Simulation summary

Li2CaSn2Te4 (lithium calcium tin telluride) [R-3m, #166] by HSE => computed min. direct gap 1.57 eV
Mg2Ni2H3 (magnesium nickel hydride) [Cmmm, #65] by GGA-PBEsol => compression modulus 113 GPa